DFT results

- diamond-cubic Ge (Fd-3m), In on Ge's site next to S on Ge's site, at the measured lattice, charge 0, spin 1/2, about C3v symmetry, nucleus: Ge with 4 Ge at 2.45 to 2.46 Å, 9.8 Å from the atom with the most spin, mean of 3 alike: r²SCAN on HSE06 geometries (remark: the cell is far too small for this state; sensitive to the k-mesh; rough, as it's sensitive to the k-mesh; the isotropic part lacks core polarization) isotropic ⁷³Ge hyperfine coupling a -6.99 MHz, axial ⁷³Ge hyperfine coupling b (A∥ = a + 2b) -0.11 MHz